DFT results

According to HSE06 on r2SCAN+rVV10 geometries, a 5-layer stack of BN in Ab Bc Cb Ac Cb stacking (atomic planes listed from the bottom, A/B/C for anions and a/b/c for cations) (remark: not checked against measurements) has a conduction band minimum relative to the vacuum above (at M) of -1.039 eV, a share of the conduction band minimum on layer 1 from the bottom of 9 %, a share of the conduction band minimum on layer 2 from the bottom of 36 %, a share of the conduction band minimum on layer 3 from the bottom of 38 %, a share of the conduction band minimum on layer 4 from the bottom of 14 % and a share of the conduction band minimum on layer 5 from the bottom of 2 %.

According to HSE06 on r2SCAN+rVV10 geometries, a 5-layer stack of MoS2 in AbA CaC AbA BcB CbC stacking (atomic planes listed from the bottom, A/B/C for anions and a/b/c for cations) (remark: not checked against measurements) has a conduction band minimum relative to the vacuum above (at K) of -4.321 eV, a share of the conduction band minimum on layer 1 from the bottom of 0.00 %, a share of the conduction band minimum on layer 2 from the bottom of 100 %, a share of the conduction band minimum on layer 3 from the bottom of 0.00 %, a share of the conduction band minimum on layer 4 from the bottom of 0.00 % and a share of the conduction band minimum on layer 5 from the bottom of 0.00 %.

According to HSE06 on r2SCAN+rVV10 geometries, a 5-layer WSe$_2$ slab with the stacking sequence AbA-BaB-AcA-CbC-BcB (atomic planes listed from the bottom, A/B/C for anions and a/b/c for cations) (remark: not checked against measurements) has a conduction band minimum relative to the vacuum above (at 0.53 of the way from Γ to K) of -3.666 eV, a share of the conduction band minimum on layer 1 from the bottom of 21 %, a share of the conduction band minimum on layer 2 from the bottom of 40 %, a share of the conduction band minimum on layer 3 from the bottom of 25 %, a share of the conduction band minimum on layer 4 from the bottom of 11 % and a share of the conduction band minimum on layer 5 from the bottom of 3 %.